First-principles data

| crystal | space group | system | theory | result |
|---|---|---|---|---|
| scheelite-type CaMoO$_4$(0 0 1) slab | #88 | - | r²SCAN+rVV10 | ionization potential 7.7 eV |
| double perovskite LiLa$_2$OsO$_6$ | - | - | r2SCAN | calculated band gap 1.2 eV |
| La4Bi3Te | I4/mmm | gap: HSE06, wavelength: 193, period: 100, width: 30, height: 150 | Meep, on PBEsol | wire-grid extinction ratio at 193 nm 14.7 dB; wire-grid transmittance at 193 nm 30 % |
| HfZr$_2$N(0 4 1) slab | #36 | - | r2SCAN | surface energy 2.1 J/m2 |